Calculated properties

Calculations on Pb2ZrTiO6 [Pmm2] (+0.8% biaxial strain in the (001) plane) with DFT-PBEsol (remark: doubtful) yield a conduction-band effective mass of 0.99 m0.
With MACE-MPA-0 (machine-learned potential), we obtain for Mg2Cu3Zn [R-3m] a polycrystalline shear modulus in the Voigt-Reuss-Hill approximation of 41.50 GPa, an E_Hill of 106.4 GPa, a single-crystal elastic constant C11 of 141.9 GPa, a single-crystal elastic constant C12 of 51.13 GPa, a single-crystal elastic constant C13 of 49.12 GPa and a single-crystal elastic constant C33 of 150.6 GPa.
Calculations on ordered In0.5Ga0.5P [Cm] with DFT-PBEsol yield a hole conductivity effective mass (directional harmonic mean) of 0.175 m0.
Calculations on NiSi [Pmmn] (at 12 GPa) with DFT-PBE yield a D(E) averaged from about 0.2 eV below to about 0.2 eV above EF of 0.267 states/eV per atom and an average Fermi velocity of 5.949 10⁵ m/s.
Experiment gives Sb2Te3 (rhombohedral, R-3m) at ambient pressure a density of 6.5 g/cm³. With PBE+D3(BJ), we obtain for Sb2Te3 [C2/c] (at 2 GPa) a lattice parameter along the a axis of 9.772 Å, a b of 7.742 Å, a cell length c of 7.773 Å, a ρ of 7.410 g/cm^3 and a mean nearest-neighbor separation of 2.957 Å.
With AM05, we obtain for FeInO3 [R32] a calculated Eg^dir of 0.840 eV.
With DFT-PBE, we obtain for Zr3Si3N8 [Imm2] (on the lattice of Ge3Si3N8) (remark: doubtful) a mean clamped-ion dielectric constant of 8.924 and a directionally averaged long-wavelength refractive index of 2.987.
Calculations on Hf3SiCN3 [P4mm] with rSCAN yield a D(E) averaged from about 0.2 eV below to about 0.2 eV above EF of 0.235 states/eV per atom.
With DFT-PBEsol, we obtain for GeSiO4 [C2221] (+2% uniaxial strain along [001], other dimensions held) a calculated band gap Eg of 4.1 eV.
With DFT-PBE, we obtain for Pb4SSe2Te [Pm] a V/N of 38 Å3/atom.
With rVV10, we obtain for TiMoS2Se2 [P3m1] (+4.5% biaxial strain in the (0001) plane) (remark: doubtful) a D(E) averaged from about 0.2 eV below to about 0.2 eV above EF of 0.278 states/eV per atom.
With HSE06@PBE, we obtain for anti-K2NiF4-type Ca4P2O (on the lattice of Ca4As2O) a calculated band gap Eg of 2.3 eV.
Calculations on YAl4BN6 [P3m1] with DFT-PBE yield a hole conductivity effective mass (directional harmonic mean) of 0.736 m0.
Calculations on Sr2ZrSnO6 [I4/m] (+0.75% biaxial strain in the (100) plane) with DFT-PBEsol yield a cell length c of 8.320 Å, a ρ of 5.861 g/cm^3, a mean nearest-neighbor separation of 2.177 Å, a shortest Zr–neighbor distance in the first coordination shell of 2.078 Å, a longest center-to-vertex distance in the Zr coordination polyhedron of 2.085 Å and an ε⊥ (normal to the (100) plane) of -0.588 %.
With DFT-PBEsol, we obtain for Ga6PN5 [P31m] (+0.5% biaxial strain in the (0001) plane) a strain energy per atom of 0.708 meV per atom and an average in-plane normal stress (+ tensile, − compressive) of 1.763 GPa.
Calculations on SrTi2B2O7 [R32] with SCAN yield a maximum local spin moment of 0.917 Bohr magnetons.